Calculated properties

[r2SCAN] O vacancy with added 2 F near the interface of SiO2 on the polar faces of 4H-SiC, 3.1 Å into the amorphous SiO2 from interface 1, the Si face, (0001), of 4H-SiC against SiO2 (remark: one site in one model; its depth differs with its charge; not checked against measurements): E_bind(2 F) referenced to free atoms, positive for binding, q = 0 for both initial and final states = 11.63 eV, binding energy (positive if bound) relative to 2 free F atoms (Fermi level at the VBM of 4H-SiC) = 11.30 eV, binding energy (positive if bound) relative to 2 free F atoms (Fermi level at mid-gap of 4H-SiC) = 11.63 eV, binding energy (positive if bound) relative to 2 free F atoms (Fermi level at the CBM of 4H-SiC) = 11.63 eV
[HSE06] V_O + 2F defect close to the orthorhombic Hf0.5Zr0.5O2(100)/amorphous Al2O3 interface, 0.7 Å into the amorphous Al2O3 from interface 1 (remark: one site in one model; a lower structure may be missing; not checked against measurements): E_bind(2 F) referenced to free atoms, positive for binding, q = +2 for both initial and final states = 5.93 eV, binding energy (positive if bound) relative to 2 free F atoms (Fermi level at the VBM of orthorhombic Hf0.5Zr0.5O2) = 5.93 eV, binding energy (positive if bound) relative to 2 free F atoms (Fermi level at mid-gap of orthorhombic Hf0.5Zr0.5O2) = 8.56 eV